Calculated properties

At the r²SCAN level, a Zn atom (bonded to 4 O; 3.63 Å from the defect) at interstitial H (charge -1; as a hydroxyl; nearest metals Zn at 2.2 Å, Zn at 2.4 Å, Zn at 2.4 Å, Zn at 2.4 Å and Zn at 2.4 Å) in amorphous indium zinc oxide with an atomic In:Zn ratio of 1:3 (remark: such values missed their lab check; a learned potential made the glass; it may ionize in a larger cell; metals trap two of the electrons, and in HSE06 such forms are almost never as stable as charge +1) shows a quadrupole coupling C_Q of ⁶⁷Zn of 16.2 MHz and a field-gradient asymmetry η of 0.65.